At the PBEsol ΔSCF on r²SCAN+rVV10 geometries level, a C atom (in C5H7O2; bonded to H and 2 C) of reacted acetylacetone (enol) (split into C5H7O2 (on Hf) and H (on O)) on clean m-HfO2(-111) (adsorbate coverage of 0.76 per nm²) (remark: not checked against measurements; other products may be lower) shows a C 1s BE shift (ref. C bound to H and 2 C in Hacac vapor) of -0.60 eV.

At the DFT-HSE06 level, F interstitial in amorphous In-Ga-Zn-O (In:Ga:Zn = 4:2:3) (fluoride site in the -1 state, F bound to 3 Zn (2.08, 2.19, 2.29 Å), EF at the CB edge, vs. ½F2) (remark: a learned potential made the glass; not checked against measurements; one site in one model) shows a formation energy in charge state -1 of -2.96 eV.